Simulation summary

Q: What does r2SCAN give for the 12 O atoms (those within 4 Å of the defect) at an O vacancy (charge +2; the missing O was bonded to 2 In and 2 Zn; nearest metals In at 1.8 Å, Zn at 2.2 Å, Zn at 2.5 Å, In at 2.9 Å and Zn at 3.2 Å) in amorphous In-Zn mixed oxide with a molar In-to-Zn ratio of 1:5 (remark: not checked against measurements; a learned potential made the glass; without the cell's charged background, about 0.2 eV higher per unit of positive charge)?
A: The average defect-induced change in the initial-state O 1s binding energy of the same atoms is 0.02 eV.